Calculations on S8Sn2WZr in No. 12 with PET-OMAD-S (machine-learned potential) yield a V/N of 22.7 Å3/atom.